First-principles data

Rh6In2C (Fm-3m) by DFT (r2SCAN) -> states at the Fermi level per eV per atom of its element (Rh 4d) 0.89, states at the Fermi level per eV per atom of its element (In 5s) 0.19, states at the Fermi level per eV per atom of its element (In 5p) 0.094, states at the Fermi level per eV per atom of its element (C 2p) 0.11